First-principles data

At the r²SCAN with HSE06 band edges level, the point defect Cd$_{Ba}$ in rhombohedral barium titanate (remark: a further charge may be stable) shows a lowest value of q among the stable charge states of 0.00 e. According to DFT-PBEsol, the band of the symmetric Mo-C stretch of C bonded to three Mo and O (one mode per cell) at the reacting site after the step CoCp(CO)2 → Co(C5H5)(CO)* + CO* on bare Mo(110) (1.1 nm² cell) (remark: such values missed their lab check in r2SCAN+rVV10; the product may have lower forms) has a band position (harmonic approximation) of 529 cm⁻¹. According to r²SCAN+rVV10, a shorted capacitor of tetragonal (P42/nmc) Hf0.5Zr0.5O2 (100) between Ir(110) electrodes (8 cation planes thick, ordered alloy, clamped to the polar phase's lattice, pseudocubic indices, fourfold axis in the plane along the polar phase's long axis, fcc Ir strained to fit the film, abrupt single-domain model, planes counted from an interface, mean of both sides) (remark: not checked against measurements) has an average atoms-in-molecules (AIM) charge per cation in cation layer 1 of 2.52 e, an average atoms-in-molecules (AIM) charge per cation in cation layer 2 of 2.67 e, an average atoms-in-molecules (AIM) charge per cation in cation layer 3 of 2.67 e and an average atoms-in-molecules (AIM) charge per cation in cation layer 4 of 2.67 e. According to DFT-HSE06, dangling bond on a silicon atom with two Si and one O nearest neighbors, in the vicinity of the Al$_2$O$_3$/Si(001) interface (0.6 Å into the Si from interface 2, the lower (001) face of Si against Al2O3, total charge 0, reaction: Si-H → bare Si + H on a nearby anion) (remark: one path at one site in one model; this method missed its lab check) has an energy barrier from the initial state to the transition state of 2.14 eV, an energy of the transition state relative to the final state of 0.38 eV and a reaction energy of 1.76 eV.